When orthorhombic Ni<sub>3</sub>PtNb<sub>2</sub> (space group Pmm2) is calculated with vdW-DF-cx, the density of states within about 0.2 eV of the Fermi level is 0.710 states/eV per atom. When hexagonal AuCaAs (space group P-6m2) (ε_[1-100] = +1.2%, uniaxial) is calculated with PBEsol+D3(BJ), the volume is 21.3 Å³ per atom. We ran hybrid DFT (HSE06) on orthorhombic Cd<sub>5</sub>ZnHg<sub>6</sub>Se<sub>4</sub>Te<sub>8</sub> (space group Fmm2) (+1.2% shear deformation between [100] and [010]) and found that its calculated smallest direct gap is 0.497 eV. We ran DFT-LDA on hexagonal Co<sub>2</sub>BaSi (space group P6<sub>3</sub>/mmc) (-3.6% isotropic strain within the (0001) plane) (remark: doubtful) and found that its volume is 17.7 Å³ per atom.